First-principles data

Formula  System  Functional  Remark  Result
bare Rh(111)  reaction Ru(tmm)(CO)3 → C7H5O3Ru* + H* (by C-H scission; Ru(tmm)(CO)3 = tricarbonyl(trimethylenemethane)ruthenium) at a full inhibitor layer of aniline (bound by aniline → C6H6N* + ½ H2; 3.0 per nm²), less one molecule per cell,, 0.99 nm² cell, gas at 10 Pa  transition-state theory on optB88-vdW//r²SCAN+rVV10  not checked against measurements; assumes that the H is carried off; its electronic state is in doubt; r2SCAN+rVV10's magnetism here may be an artefact; with estimated vibrations  log10 of the net rate per site in s⁻¹, ignoring competing reactions (150 °C) -1.0; log10 of the net rate per site in s⁻¹, ignoring competing reactions (250 °C) -1.3; log10 of the net rate per site in s⁻¹, ignoring competing reactions (350 °C) -1.4
(2×1)-O/Mo(110) with 1/2 ML of O at 3-fold sites  reaction Ru(tmm)(CO)3 → RuC6H6O2* + CO* (Ru(tmm)(CO)3 = tricarbonyl(trimethylenemethane)ruthenium) at a full inhibitor layer of butanethiol (bound by BuSH → C4H9S* + ½ H2; 5.0 per nm²), less one molecule per cell,, 1.82 nm² cell, gas at 10 Pa  transition-state theory on optB88-vdW//r²SCAN+rVV10  not checked against measurements; a higher saddle may lie on the way; an unconfirmed saddle; the product can fall back, so it assumes a further step that takes 1 s; the reference layer relaxed to a lower form; with estimated vibrations  log10 of the net rate per site in s⁻¹, ignoring competing reactions (150 °C) -22.6; log10 of the net rate per site in s⁻¹, ignoring competing reactions (250 °C) -21.2; log10 of the net rate per site in s⁻¹, ignoring competing reactions (350 °C) -20.2
clean Cu(111) surface  RuO4 adsorbed on a full inhibitor layer of 1-octanethiol (bound by OctSH → C8H17S* + ½ H2; 6.1 per nm²), less one molecule per cell,, 1.48 nm² cell  r²SCAN+rVV10  -  shortest distance from the molecule's O to the surface's Cu 1.91 Å; height of the precursor's Ru above the undisturbed layer's top heavy atom -9.1 Å; net Bader charge of the adsorbed molecule -1.52 e
bare Pt(111)  reaction MoCl5 → MoCl4* + Cl* at a full inhibitor layer of butanal (bound by butanal → C4H7O* + ½ H2; 5.4 per nm²), 1.67 nm² cell  optB88-vdW//r²SCAN+rVV10  not checked against measurements; a product has no bond to the surface, and might desorb; the inhibitors move aside, over an unknown barrier; the reference layer relaxed to a lower form  reaction energy (from the separated reactants to the adsorbed products) -0.19 eV
a-MoO3 with 4.1 OH/nm² (Mo native oxide model)  reaction O-H* + MoCl5 → O-MoCl4* + HCl at a full inhibitor layer of bis(dimethylamino)dimethylsilane (bound by SiMe2(NMe2)2 + H* → SiC4H12N* + C2H7N; 2.0 per nm²), less one molecule per cell,, 1.46 nm² cell, gas at 10 Pa  transition-state theory on HSE06-D3(BJ)//r²SCAN+rVV10  not checked against measurements; from a constrained structure, not a true saddle; one patch of a glass that a learned potential made; the reference layer relaxed to a lower form; the top may be a constrained point on the way into the layer; with estimated vibrations  Arrhenius activation energy of the reaction from the adsorbed state (400 °C) 0.51 eV; log10 of the rate constant of the reaction from the adsorbed state in s⁻¹ (400 °C) 9.4; log10 of the reverse rate constant in s⁻¹ (400 °C) 8.6; log10 of the reaction probability per collision (400 °C) 0.0
clean Ta(110) surface  HfCl4 adsorbed on a full inhibitor layer of aniline (bound by aniline → C6H6N* + ½ H2; 2.4 per nm²), less one molecule per cell,, 1.23 nm² cell, gas at 10 Pa  transition-state theory on r²SCAN+rVV10  not checked against measurements; with estimated vibrations  log10 of the equilibrium fractional coverage by the intact molecule, ignoring reactions (250 °C) 0.0
bare TiN(100) slab  reaction RuCpEt(CO)2 → Ru(C5H5)Et(CO)* + CO* (RuCpEt(CO)2 = dicarbonyl(cyclopentadienyl)(ethyl)ruthenium) at a full inhibitor layer of butanethiol (bound by BuSH → C4H9S* + ½ H2; 5.6 per nm²), less one molecule per cell,, 1.78 nm² cell  rev-vdW-DF2//r²SCAN+rVV10  not checked against measurements; a higher saddle may lie on the way; a spectator ligand has slipped on or left its metal; an unconfirmed saddle; its electronic state is in doubt; the inhibitors move aside, over an unknown barrier; the reference layer relaxed to a lower form  activation barrier (from the adsorbed state) 3.19 eV
amorphous Si3N4 with 4.3 × 10¹⁴ F/cm² and 4.3 × 10¹⁴ NH/cm²  reaction N-H* + Ru(EtCp)2 → N-Ru(EtCp)* + EtCpH (Ru(EtCp)2 = bis(ethylcyclopentadienyl)ruthenium), 1.16 nm² cell  optB88-vdW//r²SCAN+rVV10  r2SCAN+rVV10 missed its lab check on barriers; crowded by its periodic images; its edge-sharing tetrahedra may be unusually reactive; one patch of a glass that a learned potential made; the slab has a lower form  activation barrier (from the adsorbed state) 2.45 eV
β-Mo2N-type W2N(001), tetragonal, bare  reaction Ru(tmm)(CO)3 → Ru(tmm)(CO)2* + CO* (Ru(tmm)(CO)3 = tricarbonyl(trimethylenemethane)ruthenium), 1.46 nm² cell, gas at 10 Pa  transition-state theory on rev-vdW-DF2//r²SCAN+rVV10  this method missed its lab check on sticking probabilities; an unconfirmed saddle; its electronic state is in doubt; the adsorbed molecule has a nearly broken bond; the product can fall back, so it assumes a further step that takes 1 s; the saddle may be that of another motion; the slab has a lower form; with estimated vibrations  log10 of the net rate per site in s⁻¹, ignoring competing reactions (150 °C) 3.6; log10 of the net rate per site in s⁻¹, ignoring competing reactions (250 °C) 3.0; log10 of the net rate per site in s⁻¹, ignoring competing reactions (350 °C) 2.5; log10 of the net rate per site in s⁻¹, ignoring competing reactions (450 °C) 2.1
a-SiO2 with a surface OH coverage of 4.1 per nm²  reaction O-[C3H9Si]* + Ni(dmap)2 → O-Ni(dmap)* + [C3H9Si]dmap (Ni(dmap)2 = bis(1-dimethylamino-2-propoxo)nickel) at a full inhibitor layer of (dimethylamino)trimethylsilane (bound by SiMe3(NMe2) + H* → SiC3H9* + C2H7N; 2.8 per nm²), less one molecule per cell,, 1.45 nm² cell, gas at 10 Pa  transition-state theory on optB88-vdW//r²SCAN+rVV10  not checked against measurements; its electronic state is in doubt; one patch of a glass that a learned potential made; the slab has a lower form; with estimated vibrations  log10 of the net rate per site in s⁻¹, ignoring competing reactions (150 °C) -26.2; log10 of the net rate per site in s⁻¹, ignoring competing reactions (250 °C) -22.2; log10 of the net rate per site in s⁻¹, ignoring competing reactions (350 °C) -19.5
H-terminated Si(110), one H per uppermost Si atom, vs. non-crystalline SiO2 with 4.1 OH per nm²  initial uptake of tricarbonyl(trimethylenemethane)ruthenium with no inhibitor, precursor at 10 Pa  transition-state theory on HSE06-D3(BJ)//r²SCAN+rVV10 (no better than guessing on published processes)  r2SCAN+rVV10 missed its lab check on sticking probabilities; first steps on ideal surfaces, not a film's selectivity; one patch of a glass that a learned potential made; the reference surface relaxed to a lower form; the slab has a lower form; this approach missed its lab check on selectivity  log10 of the uptake rate on H-terminated Si(110) over that on SiO2 (150 °C) -11.3
a-HfO2 surface covered with fluorine at 6.7 atoms/nm²  MoO2Cl2 adsorbed, 1.19 nm² cell  r²SCAN+rVV10  includes a rearrangement of the surface; one patch of a glass that a learned potential made; the slab has a lower form  shortest distance from the molecule's O to the surface's Hf 2.10 Å; shortest distance from the molecule's Mo to the surface's O 2.04 Å; elongation of the molecule's most stretched Mo-O bond on adsorption 7 %; net Bader charge of the adsorbed molecule -0.09 e
clean Ru(0001) surface  reaction C7H18NSi* + H2 → SiMe3(NEt2) + H* at a full inhibitor layer of (diethylamino)trimethylsilane (bound by SiMe3(NEt2) → SiC7H18N* + ½ H2; 1.9 per nm²), 1.57 nm² cell  RPBE//r²SCAN+rVV10  r2SCAN+rVV10 missed its lab check on layers' densities and losses; includes a rearrangement of the surface; the adsorbed molecule has a nearly broken bond; the saddle covers only part of the step  activation barrier (from the adsorbed state) 0.03 eV
H-passivated Ge(100)-2×1 with each dimer atom bonded to one H  reaction Ge-H* + SiHCl3 → Ge-SiHCl2* + HCl, 1.28 nm² cell  optB88-vdW//r²SCAN+rVV10  r2SCAN+rVV10 missed its lab check on barriers  activation barrier (from the adsorbed state) 1.56 eV; transition-state energy (relative to the separated reactants) 1.17 eV
clean Co(0001) surface  dimethylbis(methylcyclopentadienyl)hafnium adsorbed, 1.47 nm² cell  r²SCAN+rVV10  -  shortest distance from the molecule's Hf to the surface's Co 2.75 Å; shortest distance from the molecule's C to the surface's Co 2.07 Å; elongation of the molecule's most stretched Hf-C bond on adsorption 19 %; net Bader charge of the adsorbed molecule -0.12 e
hydroxylated rutile SnO2(110) carrying 4.7 terminal OH per nm² and 4.7 bridging OH per nm²  reaction O-H* + MoOCl4 → O-MoCl4(OH)*, 1.29 nm² cell, gas at 10 Pa  transition-state theory on optB88-vdW//r²SCAN+rVV10  r2SCAN+rVV10 missed its lab check on sticking probabilities; a lower, reacted state exists; includes a surface proton's move; other bonds change too; sensitive to the slab's thickness; the saddle may be that of another motion; with estimated vibrations  log10 of the rate constant of the reaction from the adsorbed state in s⁻¹ (250 °C) 5.7
Si(110) surface with each topmost Si atom capped by one hydrogen atom  reaction Si-H* + Hf(NEtMe)4 → Si-NEtMe* + HfH(NEtMe)3 (Hf(NEtMe)4 = tetrakis(ethylmethylamido)hafnium), 1.25 nm² cell, gas at 10 Pa  transition-state theory on rev-vdW-DF2//r²SCAN+rVV10  this method missed its lab check on sticking probabilities; crowded by its periodic images; from a constrained structure, not a true saddle; with estimated vibrations  log10 of the net rate per site in s⁻¹, ignoring competing reactions (150 °C) -12.5; log10 of the net rate per site in s⁻¹, ignoring competing reactions (250 °C) -10.6; log10 of the net rate per site in s⁻¹, ignoring competing reactions (350 °C) -9.3; log10 of the net rate per site in s⁻¹, ignoring competing reactions (450 °C) -8.4
amorphous Ta2O5 with 4.7 OH per square nanometre, following O-H* + MoOF4 → O-MoOF3* + HF  reaction MoOF3* + H2 → MoHOF2* + HF, 1.27 nm² cell  optB88-vdW//r²SCAN+rVV10  not checked against measurements; one patch of a glass that a learned potential made; the precursor's own reaction is doubtful; the slab has a lower form  reaction energy (from the separated reactants to the adsorbed products) 1.15 eV; reaction energy (from the separated reactants to the separated products) 1.53 eV; desorption energy of the gaseous product 0.38 eV
bare c-TaN(100) (distorted)  reaction MoO2(acac)2 → C10H13MoO6* + H* (by C-H scission, with the H going to the surface's N; MoO2(acac)2 = bis(acetylacetonato)dioxomolybdenum), 1.54 nm² cell, gas at 10 Pa  transition-state theory on r²SCAN+rVV10  this method missed its lab check on sticking probabilities; a structure isn't fully relaxed; crowded by its periodic images; other bonds change too; the adsorbed molecule has a nearly broken bond; the ideal slab's distortion is peculiar to this cell; with estimated vibrations  log10 of the prefactor of the reaction from the adsorbed state in s⁻¹ (250 °C) 12.3; log10 of the rate constant of the reaction from the adsorbed state in s⁻¹ (250 °C) 5.2
Si0.5Ge0.5(100)-(2×1):H (1 H per dimer atom)  reaction Ge-H* + SiH3Cl → Ge-Cl* + SiH4, 1.22 nm² cell, gas at 10 Pa  transition-state theory on optB88-vdW//r²SCAN+rVV10  not checked against measurements; one random arrangement of the alloy  log10 of the rate constant of desorption of the gaseous product in s⁻¹ (250 °C) 12.9
wurtzite-type CoO(0001) surface with a bridging OH coverage of 5.7 nm⁻² (model of the native oxide of Co)  reaction [C6H6N]* + Ru(tmm)(CO)3 → [C6H6N]Ru(tmm)(CO)2* + CO (Ru(tmm)(CO)3 = tricarbonyl(trimethylenemethane)ruthenium) at a full inhibitor layer of aniline (bound by aniline + OH* → C6H6N* + H2O; 3.6 per nm²), less one molecule per cell,, 1.40 nm² cell  r²SCAN+rVV10  not checked against measurements; other bonds change too  reaction energy (from the separated reactants to the adsorbed products) 1.49 eV; reaction energy (from the separated reactants to the separated products) 1.57 eV
amorphous TiO2 with 4.1 OH per nm², carrying the product of O-H* + MoO2(acac)2 → O-MoO2(acac)* + Hacac  H2 adsorbed, 1.46 nm² cell  rev-vdW-DF2//r²SCAN+rVV10  not checked against measurements; one patch of a glass that a learned potential made; the precursor's own reaction is doubtful  molecular adsorption energy (negative if bound) -0.09 eV
a-WO3 with 4.1 OH/nm² (W native oxide model)  reaction [C4H9O3P]H* + HfCl4 → [C4H9O3P]HfCl3* + HCl at a full inhibitor layer of butylphosphonic acid (bound by BuPO3H2 + OH* → PC4H10O3* + H2O; 1.4 per nm²), less one molecule per cell,, 1.46 nm² cell  r²SCAN+rVV10  one patch of a glass that a learned potential made  Bader charge of the reacting O atom at the transition state -1.49 e; Bader charge of the reacting H atom at the transition state 0.51 e; Bader charge of the reacting Hf atom at the transition state 2.55 e; Bader charge of the reacting Cl atom at the transition state -0.52 e
(0001) facet of wurtzite-type ZnO bearing 5.6 bridging hydroxyl (OH) groups per square nanometer  bis(ethylcyclopentadienyl)ruthenium adsorbed on a full inhibitor layer of (dimethylamino)trimethylsilane (bound by SiMe3(NMe2) + H* → SiC3H9* + C2H7N; 2.8 per nm²), less one molecule per cell,, 1.44 nm² cell  r²SCAN+rVV10  the polar slab has an unscreened field  shortest distance from the molecule's Ru to the surface's H 2.72 Å; height of the precursor's Ru above the undisturbed layer's top heavy atom 0.8 Å; net Bader charge of the adsorbed molecule 0.01 e